DFT results

Calculations on RbAt (rubidium astatide) (space group Fm3̄m) with r2SCAN+rVV10 yield a mean Bader charge (Rb) of 0.81 e and a mean Bader charge (At) of -0.81 e.
With r²SCAN, we obtain for Ag₂InAl intermetallic (space group Pmm2) a mean Bader charge (Ag) of -0.41 e, a mean Bader charge (In) of 0.12 e and a mean Bader charge (Al) of 0.71 e.
Calculations on rubidium lithium copper chloride (Rb₂LiCuCl₄) (space group Fddd) with r2SCAN+rVV10 yield a mean Bader charge (Rb) of 0.87 e, a mean Bader charge (Li) of 0.89 e, a mean Bader charge (Cu) of 0.56 e and a mean Bader charge (Cl) of -0.80 e.
Calculations on YSc5Al3 (space group P63/mcm) with r²SCAN yield a mean Bader charge (Y) of 1.15 e, a mean Bader charge (Sc) of 1.20 e and a mean Bader charge (Al) of -2.39 e.
Calculations on C₂GeNb₄ (space group Cmcm) with r²SCAN yield a mean Bader charge (Nb) of 1.26 e, a mean Bader charge (Ge) of -1.30 e and a mean Bader charge (C) of -1.88 e.
With r²SCAN, we obtain for neodymium osmium oxide (Nd₄Os₆O₁₉) (space group I23) a mean Bader charge (Nd) of 2.30 e, a mean Bader charge (Os) of 2.06 e and a mean Bader charge (O) of -1.13 e.
With r²SCAN, we obtain for ZrPdZnIn intermetallic (space group F4̄3m) a mean Bader charge (Zr) of 1.48 e, a mean Bader charge (Pd) of -1.19 e, a mean Bader charge (Zn) of -0.38 e and a mean Bader charge (In) of 0.09 e.
With r²SCAN, we obtain for lanthanum yttrium gold silicide (LaYAuSi₃) (space group Fmmm) a mean Bader charge (La) of 1.44 e, a mean Bader charge (Y) of 1.74 e, a mean Bader charge (Au) of -1.77 e and a mean Bader charge (Si) of -0.47 e.